Simulation summary

atomic P on the stepped Ru(10-15) surface, 1.0 P atoms/nm², most stable site by rev-vdW-DF2 -> vibrational frequency of P in the fixed host (lowest of three modes) 190 cm⁻¹, vibrational frequency of P in the fixed host (middle of three modes) 235 cm⁻¹, vibrational frequency of P in the fixed host (highest of three modes) 298 cm⁻¹